r2SCAN gives the 90° Shockley partial dislocation in BAs (F4̄3m, No. 216) (Burgers vector 1/6⟨112⟩, line along ⟨110⟩, glide plane (111), core structure: glide set, with the double-period reconstruction, dipole array with cores 17 Å apart) (remark: the same calculation in HSE06 missed its lab check) a HOMO position above bulk Ev, both cores considered, bulk bandgap 1.4 eV of 0.11 eV and an energy of the lowest empty state with respect to the top of the bulk valence band, taken over both cores, at a bulk energy gap of 1.4 eV of 0.54 eV. rev-vdW-DF2 predicts that CH₃CH(CH₂)NCHCNC(CH₂)CH₃ dissociation into CH₃C(CH₂)NCCHN and CH₃CHCH₂ on the Ni-terminated (100) surface of δ-Ni₂Si (lattice axes b < a < c) has a dTS(N-C), breaking bond of 2.20 angstrom, a modulus of the imaginary harmonic frequency of the transition structure on a rigid slab of 369 cm^-1, a net QTAIM charge on the adsorbate in the transition state of -1.73 e and a ZPE(TS) − ZPE(reactant state) of -0.09 eV. rev-vdW-DF2 predicts that the (CH₃)₃CN adlayer on the Si-terminated NbSi₂(101̄2) surface (cell cross-section 1.53 nm^2) has a work function at a coverage of 0.7 per nm² of 4.57 eV, a mean Bader charge per adsorbate at 0.7 per nm² of -1.28 e, a work function at a coverage of 1.3 per nm² of 4.19 eV, a mean Bader charge per adsorbate at 1.3 per nm² of -1.30 e, a work function at a coverage of 2.0 per nm² of 3.87 eV and a mean Bader charge per adsorbate at 2.0 per nm² of -1.36 e. scalar-relativistic MP2 predicts that an isolated pair of neutral Mg and Re atoms (lowest electronic state found, spin-unrestricted) (remark: unlike r2SCAN's) has a net number of unpaired spins at a separation of 1 Å of 3 and a net number of unpaired spins at a separation of 2 Å of 5. PBE0-D4//rev-vdW-DF2 predicts that solid Cu(tfac)2 (P1̄ molecular crystal with 1 formula unit in the primitive unit cell) (remark: the same calculation in rev-vdW-DF2 missed its lab check on differences between like compounds) has a sublimation energy at 0 K without ZPE of 121.0 kJ mol⁻¹, an enthalpy of sublimation at 298 K of 114.6 kJ mol⁻¹ and a dispersion component (D4) of the static energy of sublimation of 116.4 kJ mol⁻¹. transition-state theory on optB88-vdW//r²SCAN+rVV10 gives the reaction O-H* + Ru(tmm)(CO)3 → O-Ru(CO)3(tmm·H)* (Ru(tmm)(CO)3 = tricarbonyl(trimethylenemethane)ruthenium) at a full inhibitor layer of acetic acid (bound by AcOH + OH* → C2H3O2* + H2O; 5.4 per nm²) on a-Al₂O₃ slab with 7.2 surface OH per nm² (supercell area 1.11 nm², p_gas = 10 Pa) (remark: not checked against measurements; a surface atom is drawn up, over an unknown barrier; from a constrained structure, not a true saddle; one patch of a glass that a learned potential made; the final products' energy is unknown; the reference layer relaxed to a lower form; the slab has a lower form; with estimated vibrations) a log10 of the net rate per site in s⁻¹ at 150 °C, ignoring competing reactions of -40.2, a log10 of the net rate per site in s⁻¹ at 250 °C, ignoring competing reactions of -32.8 and a log10 of the net rate per site in s⁻¹ at 350 °C, ignoring competing reactions of -27.8. rev-vdW-DF2 gives Rh(CH₂CHCH₂)* + H* → Rh* + CH₃CHCH₂* on RhAl(110) (mixed Al/Rh termination) (remark: the saddle is only one stage's, and another may be higher; DFT didn't follow the whole path) a dTS(Rh-C), breaking bond of 2.45 angstrom, a C-H separation at the saddle point for the nascent bond of 1.11 angstrom, a modulus of the imaginary harmonic frequency of the transition structure on a rigid slab of 103 cm^-1, a net QTAIM charge on the adsorbate in the transition state of -1.01 e and a ZPE(TS) − ZPE(reactant state) of 0.08 eV. r²SCAN+rVV10 gives the band of the twist of CH2 bonded to C and N (3 modes per cell) at the reacting site after the step Ge-H* + Hf(NEtMe)4 → Ge-Hf(NEtMe)3* + HNEtMe on 2×1-reconstructed (100) face of germanium with one hydrogen atom chemisorbed on every dimer atom (supercell cross-section 1.3 nm²) (remark: the product may have lower forms) a contribution of the assigned motion to the band of 68 %. rev-vdW-DF2//r²SCAN+rVV10 gives (001) surface of hydroxylated monoclinic HfO₂, 7.6 bridging OH groups per nm², following adsorption of 3.8 HF per nm² (1.05 nm^2 surface supercell) a modification-induced vacuum level shift, measured against the potential deep inside the slab of 0.17 eV. ωB97M-V//ωB97X-D3(BJ) gives gaseous Ni(NH2)2 (name: diamidonickel) (remark: a ground state's spin is unsure; spin-contaminated) a ΔE for cation relaxation from the neutral equilibrium structure of -0.04 eV. PBEsol (partly with r²SCAN force constants) + T-matrix and Boltzmann transport gives the Li_Ga defect in ZnInGaO₄ (R3m, No. 160) (ordered model, q = -2, n_def = 1×10²⁰ cm⁻³, T = 300 K, BTE-RTA without phonon-carrier scattering) (remark: the same calculation in r2SCAN missed its lab check on dopants that give free carriers; the defect's scattering is probably a little low; the real, disordered material conducts heat much less well) an upper cutoff frequency for 50% of the cumulative phonon thermal conductivity of 1.5 THz and a phonon mean free path ℓ at which the normalised accumulated κ is 50% of 200 nm. ωB97X-D3(BJ) gives gaseous RuO2Cl2⁺ (doublet, cation of: dichlorodioxoruthenium) a Hirshfeld partial charge on ruthenium of 0.98 e, a Hirshfeld net atomic charge on each oxygen of -0.09 e, a Hirshfeld net atomic charge on each chlorine of 0.10 e, a Hirshfeld spin on Ru of 0.51, a spin population (Hirshfeld) of each oxygen atom of 0.09 and a spin population (Hirshfeld) of each chlorine atom of 0.16. ωB97M-V with measured sublimation enthalpies gives the reaction 3 MoO2Br2(g) + 4 CO(g) → Mo(s) + 2 MoOBr3(g) + 4 CO2(g) (remark: this method missed its lab check) a reaction enthalpy ΔH at T = 298 K of -3.58 eV. ωB97X-D3(BJ) predicts that gaseous Pt(SiHCl2)(MeCp)(CH3)2 has a magnitude of the dipole moment of 3.77 D. HSE06-D3(BJ) on r²SCAN+rVV10 geometries predicts that an antiparallel bilayer of PtSe2 on HfSe2 midway between AbC AcB and AbC BaC stacking (stacking notation starts at the bottom, capitals mark anions, common in-plane lattice imposed on the layers) (remark: not checked against measurements; sensitive to the layer spacing, which this method didn't relax) has a relative energy ΔE (reference: AbC AcB stacking) of 36.50 meV per unit cell. rev-vdW-DF2 gives the cyclo[CCHCH(O)CH₂CH₂CH] surface species on tungsten (110) a d_min(O–W), adsorbate O to surface W of 2.07 angstrom, a d_min(C–W), adsorbate C to surface W of 2.15 angstrom, a d_min(H–W), adsorbate H to surface W of 1.97 angstrom, a d(O–C) in the adsorbate of 1.47 angstrom, a longest C–C bond in the adsorbed species of 1.54 angstrom and a d(C–H) in the adsorbate of 1.17 angstrom.